Task: estimate the r2SCAN+rVV10 result for the reaction O-H* + GeCl4 → O-GeCl3* + HCl (first ligand exchange) on (101)-oriented alpha-cristobalite SiO$_{2}$ with a silanol number of 4.9 OH/nm2 (all single silanols) (simulation box cross-sectional area: 1.63 nm2) (remark: this method missed its lab check on barriers; a higher saddle may lie on the way).
Answer: barrier height ΔE‡ referenced to the adsorbed reactant state 0.80 eV, energy of the activated complex with the isolated reactants taken as zero 0.35 eV, E$_{a}$,rev (from adsorbed products) 0.74 eV and overall E$_{a}$ (max. rise from any state to a later state, incl. desorption) 0.80 eV

Q: What does HSE06-D3(BJ)//r2SCAN+rVV10 give for the etch step (*Si)SiF3 + H2O2(g) → *Si(OH) + SiF3(OH)(g) (H2O2 breaking the last Si-Si back bond; once the site has reacted with 2 HF) on Si(111), with one H on each top Si atom (1.15 nm² cell) (remark: r2SCAN+rVV10 missed its lab check on barriers; a lower path may exist)?
A: The intrinsic barrier from the adsorbed state is 1.14 eV, the relative energy of the transition state, with the separated reactants as zero is 0.89 eV, the E$_{a}$,rev (from the adsorbed products) is 6.37 eV and the overall activation barrier including product desorption (maximum energy increase from any state to a subsequent one) is 1.14 eV.